According to r²SCAN, ReFeSi (Ama2, No. 40) has a density ρ of 12.59 g/cm^3, a signed distance to the hull of all other phases (positive above) of 92 meV/atom, an atomisation energy per atom of 5.79 eV/atom and an electronic density of states at the Fermi level N(E_F) of 0.63 per eV per atom.

At the r²SCAN level, LaTaCuSi (P4/nmm, No. 129) shows a density ρ of 7.89 g/cm^3, a signed distance to the hull of all other phases (positive above) of 276 meV/atom, an atomisation energy per atom of 5.36 eV/atom and an electronic density of states at the Fermi level N(E_F) of 0.56 per eV per atom.

At the r2SCAN+rVV10 level, Sr2SnC3 (Pmm2, No. 25) shows a density ρ of 4.45 g/cm^3, a signed distance to the hull of all other phases (positive above) of 256 meV/atom, an atomisation energy per atom of 5.21 eV/atom and an electronic density of states at the Fermi level N(E_F) of 0.35 per eV per atom.

At the r²SCAN level, WTc3C2 (P-6m2, No. 187) shows a density ρ of 12.01 g/cm^3, a signed distance to the hull of all other phases (positive above) of 47 meV/atom, an atomisation energy per atom of 7.05 eV/atom and an electronic density of states at the Fermi level N(E_F) of 0.36 per eV per atom.

According to r²SCAN, IrZn4C3 (P-3, No. 147) has a density ρ of 8.25 g/cm^3, a signed distance to the hull of all other phases (positive above) of 79 meV/atom, an atomisation energy per atom of 4.56 eV/atom and an electronic density of states at the Fermi level N(E_F) of 0.23 per eV per atom.

At the r2SCAN+rVV10 level, YMoSbO7 (P-1, No. 2) shows a density ρ of 5.68 g/cm^3, a signed distance to the hull of all other phases (positive above) of 71 meV/atom and an atomisation energy per atom of 5.69 eV/atom.

At the r²SCAN level, Hf2Ni9Ge (P4/mmm, No. 123) shows a density ρ of 10.98 g/cm^3, a signed distance to the hull of all other phases (positive above) of 20 meV/atom, an atomisation energy per atom of 5.27 eV/atom and an electronic density of states at the Fermi level N(E_F) of 0.16 per eV per atom.

According to r2SCAN+U+rVV10, VN2O7 (C2/m, No. 12) has a density ρ of 2.53 g/cm^3 and a signed distance to the hull of all other phases (positive above) of 15 meV/atom.